Simulation summary

CoCuIrW (F4̄3m) was studied in DFT-HSE06 (remark: doubtful: it includes the strain energy of another functional's geometry), where its energy of formation equals -0.01 eV per atom.